Computed values

Formula & Space group & Case & Functional & Remark & Result \\
\hline
Ga$_7$AlTe$_3$Se$_5$ & P3m1 & at 2 GPa & HSE06+D3 & - & unit cell dimension a 3.833 angstrom; unit-cell parameter c 31.84 angstrom; mass per unit volume 5.297 g/cc; avg. NN distance r$_{NN}$ 2.475 angstrom; smallest first-neighbour distance of selenium 2.457 angstrom; longest center-to-vertex distance in the Se coordination polyhedron 2.479 angstrom \\
CsRbK$_2$Ca$_4$P$_4$ & I4mm & - & HSE06 & - & mass per unit volume 2.449 g/cc; avg. NN distance r$_{NN}$ 3.054 angstrom; unit cell dimension a 7.145 angstrom; unit-cell parameter c 15.43 angstrom; mean distance between the phosphorus site and the 4 closest atoms 2.891 angstrom \\
GaAlP2 & Pmm2 & - & SOGGA11 & doubtful: it includes the strain energy of another functional's geometry & ΔH$_f$ -0.57 eV per atom \\
CaPtPdGe$_2$ & I-4m2 & - & PBEsol & - & density of states within about 0.2 eV of the Fermi energy 0.516 states/eV per atom; polycrystalline shear modulus in the Voigt-Reuss-Hill approximation 23.03 GPa; modulus of elasticity (Hill average) 64.26 GPa; stiffness matrix element C11 153.2 GPa; stiffness matrix element C12 52.86 GPa; stiffness matrix element C13 89.81 GPa \\